DFT results

formula  symmetry  system  method  result
tetragonal La2Ag3CuSn4  P-4m2, #115  -  r2SCAN+SOC  density of states within about 0.4 eV of the Fermi level 0.368 states/eV per atom
hexagonal Zr2Cr3Si  P6_3/mmc, #194  Ti_Cr defect, 1-in-18 replacement  HSE06  density of states within about 0.4 eV of the Fermi level 0.713 states/eV per atom
tetragonal Pd5CuSe8  I-4m2, #119  neutral V_Pd defect (6-fold site), 28-atom simulation cell  r2SCAN  density of states within about 0.4 eV of the Fermi level 0.525 states/eV per atom
FeCo2  R3m  Mn substituting for Co (16-fold site), 1 in 16  r2SCAN  density of states within about 0.4 eV of the Fermi level 0.757 states/eV per atom; spin polarisation near the Fermi level -66.15 %; net spin moment of the cell 53.48 μB; largest spin moment on one atom 3.735 μB
hexagonal Ta2Mn3Ge  P6_3/mmc, #194  -  r2SCAN  density of states within about 0.4 eV of the Fermi level 0.765 states/eV per atom; spin polarisation near the Fermi level 14.13 %; largest spin moment on one atom 1.853 μB
tetragonal YSi3  I4/mmm, #139  -  PBEsol  density of states within about 0.4 eV of the Fermi level 0.380 states/eV per atom
monoclinic SrHg2InBi  C2/m, #12  -  r2SCAN+rVV10  density of states within about 0.4 eV of the Fermi level 0.265 states/eV per atom
HfTaNb2C4  R3m  P substituting for C (next to 3 Hf and 3 Nb), 1 in 16  HSEsol  density of states within about 0.4 eV of the Fermi level 0.222 states/eV per atom